| formula | case | functional | principal ¹³C hyperfine value (smallest in size) [MHz] | principal ¹³C hyperfine value (middle in size) [MHz] | principal ¹³C hyperfine value (largest in size) [MHz] | core-polarization part of the isotropic ¹³C hyperfine coupling [MHz] |
|---|---|---|---|---|---|---|
| zinc-blende CSi | boron-for-carbon substitution, 3C polytype, charge 0, spin 1/2, about C1 symmetry, nucleus: C with 4 Si at 1.88 to 1.90 Å, 3.14 Å from the atom with the most spin | hybrid DFT (HSE06) | 4.20 | 4.47 | 21.5 | -6.15 |